In2V3Ti (Amm2, no. 38) | LDA (remark: doubtful: it includes the strain energy of another functional's geometry) | formation energy referenced to the I4/mmm phases of V2In and Ti2In 44.09 meV atom⁻¹